[optB88-vdW] Zr6CO (R32), neutral zirconium vacancy (next to 2 O), 32 atoms per supercell: electronic density of states near the Fermi level (within about 0.4 eV) = 0.884 states/eV per atom
[r2SCAN+D3(BJ)] ordered Al2Se1.5S1.5 (Cm): bulk modulus B0 = 41 GPa
[optB86b-vdW] Pb3Th, (111) thin film, ≈11-Å-thick layer: electron work function = 3.86 eV
[DFT (r2SCAN)] GaAl3As2Sb2 (P3m1), Cd substituting for Ga, 1 in 4: substitution energy = 0.57 eV
[OFR2] Zn2Ir4TiHf (P4/mmm), zirconium replacing titanium, 1-in-4 replacement (remark: doubtful: the average over energy may be far from the value at the Fermi level itself, and can even change the other way): electronic density of states near the Fermi level (within about 0.4 eV) = 0.207 states/eV per atom
[optB88-vdW] Nb2TaTiC3 (R3m), neutral tantalum-on-titanium antisite, 28 atoms per supercell: electronic density of states near the Fermi level (within about 0.4 eV) = 0.464 states/eV per atom
[DFT (r2SCAN)] B2NP (Pmc2_1), (110) face, 10.0 Å thick: VBM depth below vacuum = 5.37 eV
[AM05+U] zinc-blende ZnS (F-43m), Pt substituting for Zn, 1 in 16: total magnetic moment per cell = 1.998 μ_B, largest on-site spin moment = 0.882 μ_B
[MS-B86bl] ZnCu2Au (I4/mmm), indium replacing gold, 1-in-8 replacement: electronic density of states near the Fermi level (within about 0.4 eV) = 0.299 states/eV per atom
[DFT (PBEsol)] alpha-gallium(III) oxide (R-3c), zinc replacing gallium, 1-in-16 replacement: total magnetic moment per cell = 0.999 μ_B, largest on-site spin moment = 0.108 μ_B
[DFT (r2SCAN)] Au8Ga2Sb (C2/m): bulk modulus B0 = 84 GPa
[AM05] ordered Sn0.1875Ge0.8125 (Cm), gallium replacing tin (site 1 of 3), 1-in-6 replacement (remark: doubtful: it includes the strain energy of another functional's geometry): substitution energy = -0.09 eV